DFT results

HSE06 run on GeSi7 (R-3m, No. 166), antimony on the silicon site (Sb(Si)) (next to 6 Si), 1 in every 28 substituted (remark: doubtful: it includes the strain energy of another functional's geometry) finished: substitution energy = 0.14 eV